DFT results

Task: estimate the RPBE result for an N dangling bond (backed by three Ga) near the interface of SiO2 on GaN(1-100) (0.8 Å into the GaN from interface 1, total charge 0, reaction: N• + H2 → N-H + H) (remark: one path at one site in one model; not checked against measurements).
Answer: energy of the initial state relative to the neutral dangling bond alone and H2 in the gas 0.63 eV, energy of the transition state relative to the neutral dangling bond alone and H2 in the gas 0.65 eV and reaction energy from separated reactants to separated products -0.16 eV

Q: What does LC-ωPBE give for a •N=Si2 center near the Si3N4 interface with polar Al0.25Ga0.75N surfaces (2.7 Å into the amorphous Si3N4 from interface 1, the metal face, (0001), of Al0.25Ga0.75N against Si3N4, total charge 0, reaction: N• + H2 → N-H + H) (remark: one path at one site in one model; the dangling bond's spin starts on another atom; the released atom ends up bonded, not free; not checked against measurements)?
A: The energy of the initial state relative to the neutral dangling bond alone and H2 in the gas is 0.99 eV, the energy of the final state relative to the neutral dangling bond alone and H2 in the gas is -0.79 eV and the reaction energy from separated reactants to separated products is -0.43 eV.

Q: What does LC-ωPBE give for an N dangling bond (backed by three Ga) near the interface of Al2SiO5 on GaN(0001) (1.0 Å into the GaN from interface 2, the N face, (000-1), of GaN against Al2SiO5, total charge 0, reaction: N• + H2 → N-H + H) (remark: one path at one site in one model; not checked against measurements)?
A: The energy of the initial state relative to the neutral dangling bond alone and H2 in the gas is 0.19 eV, the energy of the transition state relative to the neutral dangling bond alone and H2 in the gas is 0.52 eV, the energy of the final state relative to the neutral dangling bond alone and H2 in the gas is -0.33 eV and the reaction energy from separated reactants to separated products is -0.42 eV.

Q: What does r²SCAN+rVV10 give for a Ge dangling bond (backed by three Ge) near the interface of GeO2 on Ge(001) (1.5 Å into the Ge from interface 2, total charge 0, reaction: Ge• + H2 → Ge-H + H) (remark: one path at one site in one model; the released atom ends up bonded, not free; the reactants have a lower arrangement; not checked against measurements)?
A: The energy of the initial state relative to the neutral dangling bond alone and H2 in the gas is 0.13 eV.

Task: estimate the DFT-HSE06 result for an As_2O≡Ga• centre near the interface of Al2O3 on Ga-terminated GaAs(001) (0.8 Å into the GaAs from interface 1, the upper cation-terminated (001) face of GaAs against Al2O3, total charge 0, reaction: Ga• + H2 → Ga-H + H) (remark: one path at one site in one model; the released atom ends up bonded, not free; not checked against measurements).
Answer: energy of the initial state relative to the neutral dangling bond alone and H2 in the gas 0.52 eV, energy of the transition state relative to the neutral dangling bond alone and H2 in the gas 1.24 eV, energy of the final state relative to the neutral dangling bond alone and H2 in the gas 0.39 eV and reaction energy from separated reactants to separated products 1.40 eV

Q: What does DFT-r2SCAN give for a C dangling bond (backed by three Si, a C adatom over a second-layer C) near the interface of SiO2 on the polar faces of 4H-SiC (0.5 Å into the amorphous SiO2 from interface 1, the Si face, (0001), of 4H-SiC against SiO2, total charge 0, reaction: C• + H2 → C-H + H) (remark: one path at one site in one model; the released atom ends up bonded, not free; the same calculation in HSE06 missed its lab check)?
A: The energy of the initial state relative to the neutral dangling bond alone and H2 in the gas is 0.05 eV, the energy of the transition state relative to the neutral dangling bond alone and H2 in the gas is 0.61 eV, the energy of the final state relative to the neutral dangling bond alone and H2 in the gas is -2.09 eV and the reaction energy from separated reactants to separated products is 0.09 eV.

Q: What does DFT-r2SCAN give for Si_db (back-bonded to two Si and one O) in the vicinity of the interface of HfO2/SiO2 on a Si(001) substrate (model no. 2) (0.5 Å into the Si from interface 4, the lower (001) face of Si against SiO2, total charge 0, reaction: Si• + H2 → Si-H + H) (remark: one path at one site in one model; the released atom ends up bonded, not free; the same calculation in HSE06 missed its lab check)?
A: The energy of the initial state relative to the neutral dangling bond alone and H2 in the gas is -0.02 eV, the energy of the transition state relative to the neutral dangling bond alone and H2 in the gas is 0.85 eV, the energy of the final state relative to the neutral dangling bond alone and H2 in the gas is -0.26 eV and the reaction energy from separated reactants to separated products is 1.01 eV.

Q: What does DFT-HSE06 give for an N DB with three Ga back bonds near the Si3N4/GaN interfaces on the polar faces (0.9 Å into the GaN from interface 2, the N face, (000-1), of GaN against Si3N4, total charge 0, reaction: N• + H2 → N-H + H) (remark: one path at one site in one model; the released atom ends up bonded, not free; the start is hardly a minimum; not checked against measurements)?
A: The energy of the initial state relative to the neutral dangling bond alone and H2 in the gas is 0.81 eV.

Q: What does RPBE give for a near-interface Ga dangling bond with three As back-bonds at HfO2/GaAs(110) (1.0 Å into the GaAs from interface 2, the lower (110) face of GaAs against HfO2, total charge 0, reaction: Ga• + H2 → Ga-H + H) (remark: one path at one site in one model; the released atom ends up bonded, not free; not checked against measurements)?
A: The energy of the initial state relative to the neutral dangling bond alone and H2 in the gas is 0.61 eV, the energy of the transition state relative to the neutral dangling bond alone and H2 in the gas is 1.13 eV, the energy of the final state relative to the neutral dangling bond alone and H2 in the gas is 0.84 eV and the reaction energy from separated reactants to separated products is 1.82 eV.

Task: estimate the RPBE result for an unsaturated bond on a Ge atom bonded to three other Ge atoms, close to the interface of SiO2 on Ge(001) (0.7 Å into the Ge from interface 1, total charge 0, reaction: Ge• + H2 → Ge-H + H) (remark: one path at one site in one model; not checked against measurements).
Answer: energy of the initial state relative to the neutral dangling bond alone and H2 in the gas 0.14 eV, energy of the transition state relative to the neutral dangling bond alone and H2 in the gas 1.97 eV, energy of the final state relative to the neutral dangling bond alone and H2 in the gas 1.85 eV and reaction energy from separated reactants to separated products 1.74 eV

Task: estimate the LC-ωPBE result for a Si dangling bond (backed by three Si, a centre of the Pb family) near the interface of SiO2/Si0.75Ge0.25(110) strained to Si (0.9 Å into the Si0.75Ge0.25 from interface 1, total charge 0, reaction: Si• + H2 → Si-H + H) (remark: one path at one site in one model; the released atom ends up bonded, not free; the reactants have a lower arrangement; the same calculation in HSE06 missed its lab check).
Answer: energy of the initial state relative to the neutral dangling bond alone and H2 in the gas 0.32 eV

Q: What does r²SCAN+rVV10 give for a Si dangling bond (backed by three Si, a centre of the Pb family) near the interface of (110) silicon with a SiO2 overlayer (0.8 Å into the Si from interface 2, total charge 0, reaction: Si• + H2 → Si-H + H) (remark: one path at one site in one model; the released atom ends up bonded, not free; the same calculation in HSE06 missed its lab check)?
A: The energy of the initial state relative to the neutral dangling bond alone and H2 in the gas is 0.05 eV, the energy of the transition state relative to the neutral dangling bond alone and H2 in the gas is 1.05 eV, the energy of the final state relative to the neutral dangling bond alone and H2 in the gas is 0.74 eV and the reaction energy from separated reactants to separated products is 1.31 eV.